Computed values

wurtzite AlN in P6₃mc, N–N defect pair (Nᵢ–Nᵢ), charge -1, spin 1/2, about C1 symmetry, nucleus: N with 1 N at 1.33 Å and 3 Al at 1.90 to 2.04 Å, part of the defect and with the most spin by HSE06 hybrid DFT -> smallest-magnitude principal value of the ¹⁴N hyperfine tensor -11.3 MHz, ¹⁴N principal hyperfine coupling constant (middle by magnitude) -12.3 MHz, ¹⁴N HFC tensor principal value of greatest magnitude 73.1 MHz, core spin-polarisation contribution to the ¹⁴N Fermi contact term -27.8 MHz